First-principles data

When zirconium tin telluride (ZrSnTe) in P4/nmm is calculated with r²SCAN+rVV10, the formation enthalpy is -0.82 eV/atom.

When calcium tungsten oxide (Ca3WO6) in R3 (gap: HSE06) is calculated with the Bethe-Salpeter equation (on r²SCAN's bands, from HSE06's gap), the excitation energy of the lowest bright exciton (using the HSE06 band gap) is 4.01 eV.

We ran DD-RSH-CAM with spin-orbit coupling on K2TlCl3 in Immm and found that its offset of the lowest direct gap above the band gap calculated with DD-RSH-CAM is 0.04 eV.

When PdCuAuZn2 in P4/nmm (no spin) is calculated with DFT-r2SCAN, the calculated band gap Eg is 0.00 eV.